Formula, Space group, System, Method, Remark, Calculated Eg (direct) [eV], observed
HgIn4P4S(11-20) surface, R3m, 6.2 Å thick film, DFT-HSE06, -, 1.675, -
YPSe4, P-1, "sheet, 2 layers", HLE17, -, 1.631, -
CsHgBrI2, P21/m, -, DFT-HSE06, -, 3.267, -
Ga5N2PAs2(11-20) surface, R3m, 3.6 Å thick film, DFT-HSE06, -, 2.880, -
LiBi3O4At2(110) surface, Amm2, 4.0 Å thick film, DFT-HSE06, -, 2.886, -
Cd4HgS4Te, Imm2, "(100) surface, 6.4 Å film", DFT-HSE06, -, 1.632, -
ordered Sn0.5Ge0.5Se, P21/m, -, HISS, -, 1.533, -
Ge6SnSe8, R-3, -, DFT-r2SCAN, -, 0.653, -
AlB3N2P2, Cm, "sheet, 1 layer", GW (G0W0 from PBEsol), -, 3.915, -
InGa2AsSb2, Cm, -, HSEsol, -, 0.250, -
KCNSe, P21/c, -, HSE12, -, 5.035, -
full-Heusler Sr2AuBi(110) surface, -, 8.3 Å thick film, HSE12s, doubtful: the gap is so narrow that the bands may be crossed or inverted, 0.219, -
Zr2N2O(100) surface, I4/mmm, 8.0 Å thick film, DFT-HSE06, -, 3.780, -
Ca4O3F2, C2/m, "(110) surface, 12.6 Å film", DFT-HSE06, -, 3.404, -
Y2GeCl2, R-3m, "sheet, 2 layers", HSE12s, -, 1.004, -
Sr4PbSe5, I4/m, "(100) surface, 4.9 Å film", GW (G0W0 from PBEsol), -, 2.174, -
RbZnP(11-20) surface, P-6m2, 12.2 Å thick film, DFT-HSE06, -, 1.929, -
Be2CdSe3(010) surface, Fdd2, 5.8 Å thick film, HSEsol, -, 3.145, -
YInSe3, P3m1, "sheet, 1L", rVV10, -, 0.289, -
Mg2GeO4, Fddd, "(001) surface, 13.5 Å film", r²SCAN+D3(BJ)-ATM, -, 3.686, "Mg2GeO4 (spinel, Fd-3m): optical gap = 5.1 eV (film, spectroscopic ellipsometry)"
HfSn2GeO8, Cmmm, "(010) surface, 10.0 Å film", optB86b-vdW, -, 1.386, -
ordered Cs0.5Rb0.5BiS2(100) surface, C2, 19.6 Å thick film, DFT (LDA), -, 1.793, -
ordered In0.4Al0.6N(100) surface, C2, 14.6 Å thick film, HISS, -, 2.208, -
aluminium orthovanadate (AlVO4), Cmcm, "(110)-oriented surface, 4.5 Å thick film", DFT-PBEsol, -, 1.987, -
scandium sesquitelluride (Sc2Te3), R-3, "(11-20)-oriented surface, 10.6 Å thick film", DFT (LDA), -, 0.513, -
γ-indium(II) selenide, -, "sheet, 1L", HSE06@PBE, -, 2.364, "bulk InSe (rhombohedral, R3m): smallest direct gap = 1.35 eV"
CsBF4, Pnma, "(010) surface, 8.7 Å film", vdW-DF3-opt1, -, 6.876, -
HfSnO4, -, "(001) film, about 10 Å thick (on the ordered crystal's own axes)", rev-vdW-DF2, -, 2.242, -
Fr2NbSeBr5(100) surface, I4mm, 7.6 Å thick film, HSE12, -, 2.976, -
zirconium trisulphide (ZrS3), P21/m, "sheet, 1L", rev-vdW-DF2, -, 1.180, "bulk ZrS3 (ZrSe3 type, P21/m): smallest direct gap = 2.57 eV (single crystal, E perpendicular to b, optical absorption)"
tetragonal AISe(110) surface, -, 8.6 Å thick film, SCAN, -, 1.381, bulk AgInSe2 (I-42d): band gap = 1.18 eV
cadmium silicon diphosphide chalcopyrite(110) surface, -, 14.0 Å thick film, DFT-HSE06, -, 1.878, "bulk CdSiP2 (I-42d): smallest direct gap = 2.71 eV (300 K, reflectance spectra)"